methylated amorphous SiO$_{2}$ with 2.8 Si-CH$_{3}$/nm² and 1.4 OH/nm² (model of SiOCH), reaction O-H* + Hf(NMe2)4 → O-Hf(NMe2)3* + HNMe2 (Hf(NMe2)4 = tetrakis(dimethylamido)hafnium), in-plane cell area 1.45 nm²; r2SCAN+rVV10 (remark: one patch of a glass that a learned potential made; the slab may have a lower form); d_Hf-O (new bond, product state) 1.98 Å